First-principles data

According to RPBE, sulfur at the (11-24)[1-100] symmetric tilt grain boundary in hcp ruthenium (one solute atom per 0.65 nm²) (remark: only its sign in r2SCAN was checked against measurements) has a Rice-Wang strengthening energy per solute atom (positive = strengthening, negative = embrittling), solute in its most stable site on either fracture surface of -2.43 eV.
At the r2SCAN level, Ti at the Mo(110)/TaN(0001) coincidence interface with Ta-terminated WC-type TaN (one solute atom per 1.05 nm², matched at 15:14 surface cells, rotated by 0.4°, TaN strained by 1.4% and -0.7%) (remark: this method missed its lab check; an idealized interface, with no sites tried inside the TaN; the host has moments that may be an artifact) shows a solute-induced change in the work of separation per solute atom in the Rice-Wang model, solute on the TaN side after fracture (negative = embrittling) of 0.38 eV and an areal change in work of separation caused by the solute (negative if embrittling), solute on the TaN fracture surface of 0.06 J/m^2.
At the r2SCAN level, Nb at the coincidence interface of Mo(110) with TiN(001) (one solute atom per 0.84 nm², matched at 12:10 surface cells, rotated by 26.2°, TiN strained by -1.9% and -4.1%) (remark: this method missed its lab check; an idealized interface, with no sites tried inside the TiN; may not be fully relaxed; the fracture surfaces are metastable) shows a solute-induced change in the work of separation per solute atom in the Rice-Wang model, solute on the TiN side after fracture (negative = embrittling) of 4.51 eV and an areal change in work of separation caused by the solute (negative if embrittling), solute on the TiN fracture surface of 0.86 J/m^2.
At the r2SCAN level, Al-site Co at the [1-10] symmetric tilt Σ3 (111) grain boundary in CsCl-type RhAl (one solute atom per 0.61 nm²) (remark: not checked against measurements; the fracture surfaces are metastable) shows a Rice-Wang strengthening energy per solute atom (positive = strengthening, negative = embrittling), solute in its most stable site on either fracture surface of 0.36 eV, a W_sep(segregated) − W_sep(clean), solute at the lowest-energy site on either fracture surface of 0.09 J/m^2 and a surface binding energy of the solute with respect to a substitutional site in bulk RhAl, most stable site on either fracture surface, negative for binding of 0.09 eV.